According to r²SCAN, the W_Mo defect in Mo2ZrO8 in C2/m, No. 12 (1-in-8 replacement) (remark: doubtful: it includes the strain energy of another functional's geometry) has a substitution energy of -0.52 eV.
According to PBEsol, the (001) face of foordite (Nb2SnO6) (thickness t = 8.3 Å) has an E_vac − E_VBM of 6.82 eV.
According to LDA, Al3AsSb2 in P63mc, No. 186 has a theoretical VBM–CBM gap of 0.32 eV.
At the optPBE-vdW level, the Zn_Pd defect (next to 2 Pd, 6 Ru and 4 Ta) in Pd3Ru3Ta2 in Pmmm, No. 47 (1-in-12 replacement) shows a density of states within about 0.4 eV of the Fermi energy of 0.759 states/eV per atom.
According to LDA, the vacancy-ordered double perovskite SnCs2Br6 (111) surface (thickness t = 6.2 Å) has an E_vac − E_VBM of 6.54 eV.
At the HSE06+D3 level, the neutral v_Te defect (site 2 of 5) in ordered Sb2Se0.5Te2.5 in Cm, No. 8 (cell size N_atoms = 30) shows an average displacement of first-nearest-neighbor atoms away from the defect site of -0.033 Å and a maximum displacement of a host atom from its unrelaxed position of 0.389 Å.
According to MACE-MPA-0 (machine-learned potential), the neutral Ni_Co defect (next to 7 Co and 5 Ni) in Ni3Co4 in P63/m, No. 176 (28-atom cell, Ni-rich growth conditions) has a ΔEf of -0.01 eV.
At the HSE06 level, BaSrMgS2Br2 in Cmcm shows a density ρ of 3.974 g cm⁻³, an average distance from each atom to its closest neighbor of 2.797 Å, a unit cell dimension a of 6.969 Å, a b-axis length of 16.25 Å, a unit-cell parameter c of 6.981 Å and a mean Ba–neighbor distance (14 nearest neighbors) of 3.595 Å.
At the r²SCAN-L level, Si substituting for Cu in B2 PdCu in Pm-3m (25% Si) shows a density of states within about 0.4 eV of the Fermi energy of 0.389 states/eV per atom.
At the r²SCAN+D3(BJ)-ATM level, In2CuS2Se2 in C2, No. 5 shows a density of states within about 0.4 eV of the Fermi energy of 0.644 states/eV per atom.
According to r²SCAN+SOC, GaRhY in Pnma, No. 62 has a density of states within about 0.4 eV of the Fermi energy of 0.575 states/eV per atom.
According to PBEsol, the (110) surface of PtNi2CuAl2 in P4mm (8.2 Å film) has a surface energy σ of 1.72 J m⁻².
According to HSE06, the C_O defect (next to 3 Al) in CaTi2O4-type Al2MgO4 (1-in-24 replacement) has a theoretical largest gap near EF of 2.403 eV, a theoretical energy gap between occupied and unoccupied states of 2.403 eV, a cell spin magnetic moment of 2 μ_B and a highest spin magnetic moment among all atomic sites of 1.065 μ_B.
At the HISS+SOC level, the (010) surface of W2Ga2Al7 in C2/m (12.2 Å film) (remark: doubtful: it includes the strain energy of another functional's geometry) shows a surface energy σ of 1.54 J m⁻².
At the r²SCAN+SOC level, the Pd3Ta (001) surface in Pmmn, No. 59 (thickness t = 4.8 Å) shows a surface energy σ of 1.76 J m⁻².
According to MACE-MPA-0 (machine-learned potential), the neutral Te_Ti defect in TiMoTe4 in P-6m2, No. 187 (supercell size: 24 atoms, reference: pure elements) (remark: doubtful: it includes the strain energy of another functional's geometry) has a ΔEf of 3.10 eV.